Simulation summary

## pyrochlore Ta2Cd2O7
r²SCAN results
density: 8.27 g/cm³
energy above competing phases: -24 meV/atom
cohesive energy: 5.95 eV/atom

## ZrAl23GdSi5O48 (Pm, No. 6)
r²SCAN results
volume: 9.8 Å³ per atom

## Ta2SiC(10-11) surface (P63/mmc, No. 194)
r²SCAN results
surface energy: 2.35 J/m²

## CdCs2Te2 (Ibam, No. 72)
r2SCAN+rVV10 results
bulk modulus: 17 GPa

## Ga2CuRh (Cmme, No. 67)
r2SCAN+rVV10 results
bulk modulus: 175 GPa

## PdAg7F4 (P-3m1, No. 164)
r²SCAN results
net magnetic moment: 0.00 μB per atom

## SiC (Pm-3n, No. 223)
HSE06 results
calculated least direct gap: 3.05 eV
measured: SiC (cubic, F-43m): smallest direct gap = 6.0 eV (300 K)

## GaNi4Sb3 (Pmm2, No. 25)
r²SCAN results
formation energy: -0.26 eV per atom